Simulation summary

a free-standing (100) film of 8 cation layers cut from tetragonal (P42/nmc) Hf0.5Zr0.5O2, indexed on a 3.6 × 3.6 × 5.2 Å cell, Hf and Zr in alternate planes, bare
functional: PBEsol on r2SCAN+rVV10 geometries
remark: not checked against measurements
E(parent bulk) − E(monoclinic P21/c bulk): 106.7 meV per cation

single Pd vacancy at the mixed Pd/Si-terminated Pd2Si(11-21) surface (Fe2P type), most stable rearrangement of the surface atoms found with 1×1 periodicity
functional: RPBE
remark: not checked against measurements; the crystal distorts easily, so it may depend on the cell
effective formation energy at 300 °C relative to the stoichiometric bulk crystal: 0.59 eV

the reaction SiIOCH3* → CH3O* + SiI* on Si-terminated TaSi2(10-12)
functional: optB88-vdW//rev-vdW-DF2
remark: not checked against measurements; a pose with a barely broken bond is lower
reaction energy E_rxn, non-interacting separate adsorbates: -0.53 eV

Si0.5Ge0.5(100), with OH on each dimer's Si and H on its Ge, on alternate sides of the row, after replacing 2.4 OH per nm² by F, reaction OH(surface) + HF(g) → F(surface) + H2O(g), 1.23 nm^2 surface supercell
functional: rev-vdW-DF2//r2SCAN+rVV10
remark: r2SCAN+rVV10 missed its lab check on metals; one random arrangement of the alloy
mean reaction energy between zero coverage and this coverage: -0.39 eV
mean differential reaction energy over the coverage step from 1.6 per nm² to this coverage: -0.39 eV

formation of H2SO4 and SiH2(GeH3)(OGeH3) from S(O)2(OH)(OOH) and SiH2(GeH3)2 in aqueous solution, solutes in molecular (undissociated) form, 1 M in pure water, implicit solvation only
functional: DLPNO-CCSD(T)/CBS//B3LYP-D4 plus ωB97M-V/SMD solvation
remark: checked against only a few measurements
free-energy change ΔG from reactants to products at 25 °C: -444.3 kJ mol⁻¹

the gas-phase dissociative ionization e⁻ + Ru(CO)3(PH3) → Ru(CO)2(PH3) + CO⁺ + 2 e⁻
functional: PBE0-D3(BJ)//ωB97X-D3(BJ)
remark: not checked against measurements
thermochemical reaction threshold ΔE(0 K): 15.93 eV

gaseous iPr-fmd⁻, singlet, anion of: the neutral radical of the N,N'-diisopropylformamidinato ligand
functional: ωB97X-D3(BJ)
zero point energy (ZPE): 5.803 eV

a-InGaZnO (In:Ga:Zn = 3:1:1), H atom (neighbours In at 1.82 Å (which has 4 O), In at 1.99 Å (5 O); nearest O at 2.92 and 2.93 Å) at an O vacancy holding two H (charge +2; as one H on metal and a hydroxyl; the missing O was bonded to 3 In; nearest metals In at 1.8 Å, In at 2.5 Å, In at 2.7 Å, Zn at 3.3 Å and In at 3.5 Å)
functional: r²SCAN
remark: such values missed their lab check, which had only other elements; a learned potential made the glass
C_Q(²H): 0.059 MHz
ηQ: 0.23

Cu(111) (clean surface), Cl atom (bonded to Al) of intact adsorbed AlCl, at a coverage of 1.14/nm²
functional: r2SCAN+rVV10
length of the Cl–Al bond: 2.08 angstrom
vertical position with respect to the top non-H surface atom prior to adsorption: 4.0 angstrom

monoclinic P21/c ZrO2 with 6.25% cation-site In doping and 1.56% of O sites vacant for charge compensation, epitaxially strained to the (001) plane of the polar phase at 0% biaxial strain, in its own lowest-energy orientation, single Zr30In2O63 SQS
functional: r2SCAN+rVV10
remark: not checked against measurements
calculated E_gap (counting any defect levels): 3.81 eV

Ta (Im-3m), free-standing 1.52 nm diameter [100] nanowire, 33 atoms per repeat, 300 K, current along the wire
functional: PBEsol on rescaled r2SCAN geometries
remark: not checked against measurements; a slightly lower magnetic state may exist
ballistic conductance for a Fermi level shift of -0.2 eV: 26.8 G₀
ballistic conductance for a Fermi level shift of -0.1 eV: 24.6 G₀
ballistic conductance for a Fermi level shift of +0.1 eV: 26.2 G₀
ballistic conductance for a Fermi level shift of +0.2 eV: 25.0 G₀

gas-phase reaction Co(dmp)2 → Co(dmp) + dmp, dmp: 3-dimethylaminopropyl
functional: PBE0-D3(BJ)
remark: not checked against measurements; a ground state's spin is unsure
bond dissociation enthalpy at 298 K: 287.7 kJ mol⁻¹
ΔrS(298 K, 1 bar): 258 J/(mol K)

ZrAu3 (Pmmn), (100) top surface, current in that plane and perpendicular to [001], single crystal with fully diffuse surfaces, with the a axis shorter than b
functional: r2SCAN + a Boltzmann size-effect model
remark: not checked against measurements; its bulk resistivity comes from a calculation that missed its lab check
ρ(295 K) of a square wire, w = h = 5 nm: 36.6 uOhm cm
ρ(295 K) of a square wire, w = h = 10 nm: 28.1 uOhm cm
ρ(295 K) of a square wire, w = h = 20 nm: 23.8 uOhm cm

pristine tetragonal SrTiO3(001) with TiO2 termination, etch step *OH + *OH → *O + H2O(g) (H2O forming from OH and a neighbouring OH; once the site has reacted with 2 HBr), 1.21 nm^2 surface supercell
functional: ωB97M-V//r2SCAN+rVV10
remark: not checked against measurements; the initial surface may have a lower form
activation energy: 1.09 eV
Ea,rev (from the adsorbed products): 0.24 eV

GaAl7N8 (Cm), Ru incorporated on the Al sublattice, chemically ordered alloy, 4b site, 4 N neighbors, mean bond length 1.89 Å
functional: DD-RSH-CAM
luminescence band width at 300 K for capture of a hole by the defect with charge 0: 0.62 eV

amorphous In-Ga-Zn oxide (In:Ga:Zn = 1:3:6), O atom (bonded to 4 Zn; 3.35 Å from the defect) at an O vacancy (charge 0; the missing O was bonded to 1 Ga and 2 Zn; nearest metals Ga at 1.5 Å, Zn at 1.6 Å, Zn at 2.6 Å, Ga at 2.9 Å and Zn at 3.7 Å)
functional: r²SCAN
remark: such values missed their lab check; a learned potential made the glass; includes a lasting rearrangement of the glass
NQCC C_Q for ¹⁷O: -2.86 MHz
ηQ: 0.41